[DFT-HSE06] Ga2Hf5C3 [#12], neutral vacant C site (VC) (site 1 of 2), 30-atom cell, chemical potentials of the pure elements (remark: doubtful: it includes the strain energy of another functional's geometry): formation energy = 3.56 eV
[DFT-HSE06] (110)-oriented TiWO4 surface [#26], d_slab = 7.2 Å: calculated smallest direct gap = 1.127 eV
[BEEF-vdW] CuPt2Y [#139], Ta-for-Y substitution (TaY), sublattice concentration 1/8: density of states within about 0.4 eV of the Fermi level = 0.354 states/eV per atom
[DFT-HSE06] (100)-oriented GaRh2CaSi surface [#129], d_slab = 8.2 Å: density of states within about 0.2 eV of the Fermi level = 0.299 states/eV per atom
[DFT-PBEsol] tetragonal TlS [I4/mcm], Zn substituting for Tl (4-fold site), 1 in 16: substitution energy = -0.64 eV
[DFT (LDA)] GeSi5C5Sn [#3], P-for-Si substitution (PSi) (next to 4 C), sublattice concentration 1/10: calculated gap between filled and empty levels = 0.000 eV
[r2SCAN+SOC] Sn4Zn3AgBa2 [#115]: density of states within about 0.4 eV of the Fermi level = 0.313 states/eV per atom
[MS0] CuMgSb [#186]: density of states within about 0.2 eV of the Fermi level = 0.144 states/eV per atom
[DFT-r2SCAN] Sn6Ni3CoY [#8]: formation energy = -0.23 eV per atom
[DFT-r2SCAN] VMo3S3Se5 [#156]: density of states within about 0.4 eV of the Fermi level = 0.191 states/eV per atom, spin polarisation near the Fermi level = -18.21 %, largest spin moment on one atom = 1.012 μB
[DD-r2SCANH] Lu2Ba2O5 [#46], P-for-O substitution (PO) (site 1 of 3), sublattice concentration 1/20: calculated widest gap near the Fermi level = 3.285 eV, calculated gap between filled and empty levels = 3.285 eV, net spin moment of the cell = 1 μB, largest spin moment on one atom = 0.587 μB
[DFT-PBEsol] SnZrGeSiO8 [#1]: formation energy = -2.28 eV per atom